Computed values

Calculations on CoPt8 (I4/mmm) (at a pressure of 5 GPa) with r²SCAN yield a volume of 14.7 Å³/atom.
Calculations on Al2TaZn (I-4m2) with SevenNet-0 (machine-learned potential) yield a volume of 15.7 Å³/atom.
Calculations on NiCu2In4 (R-3m) with r²SCAN yield a volume of 19.2 Å³/atom.
With GGA-PBEsol, we obtain for Co2NbZn (Fm-3m) (+1.2% (001) biaxial strain) a volume of 12.5 Å³/atom.